Simulation summary

At the RPBE//r2SCAN+rVV10 level, the reaction PH2C(CH3)3(g) → PHC(CH3)3* + H* (dissociative adsorption) at the two atoms of one dimer (bare Ge and bare Ge) on 2×1 reconstruction of the clean Ge(001) surface (surface cell area 2.56 nm²) (remark: r2SCAN+rVV10 missed its lab check on barriers) shows a surface reaction barrier from the adsorbed reactant, E_act of 0.79 eV, a ΔE‡ measured from the infinitely separated reactants of 0.40 eV and an activation energy of the reverse reaction of 0.89 eV.

At the RPBE//r2SCAN+rVV10 level, the reaction Mg-O-H* + Sn(NMe2)4 → Mg-O-Sn(NMe2)3* + HNMe2 (next cycle's ligand exchange; following O-H* + MgCp2 → O-Mg(C5H5)* + CpH and then O-Mg(C5H5)* + H2O → O-Mg(OH)* + CpH; the grafted Mg is bonded to two O and one OH of the surface) on α-cristobalite SiO2(101) slab with 4.9 single Si–OH groups per square nanometer of surface (1.63 nm² surface cell) (remark: r2SCAN+rVV10 missed its lab check on barriers; a barrierless path may exist; the reference surface relaxed to a lower form; the starting fragment isn't quite the equation's) shows an E(TS) − E(adsorbed reactants) of 0.55 eV, an energy of the activated complex with the isolated reactants taken as zero of 0.35 eV, an activation barrier for the reverse reaction, starting from the adsorbed products of 0.75 eV and an overall ΔE‡ including the desorption step (greatest rise from any state to any that follows it) of 0.55 eV.

At the r2SCAN+rVV10 level, the etch step (*N)SiF3 + HF(g) → *NH + SiF4(g) (HF breaking the last Si-N back bond; once the site has reacted with 2 HF; the site also has a dative bond) on β-Si3N4(0001) with surface densities of 6.0 NH2/nm² and 6.0 NH/nm² (surface unit cell of 1.50 nm²) (remark: this method missed its lab check on barriers; a higher saddle may lie on the way; other bonds change too; the reference surface relaxed to a lower form; the saddle covers only a later part of the step) shows a forward activation barrier starting from the adsorbed reactant of 0.94 eV, a relative energy of the transition state, with the separated reactants as zero of 0.09 eV and an Ea,overall (largest rise from any state to a later one, incl. desorption) of 0.94 eV.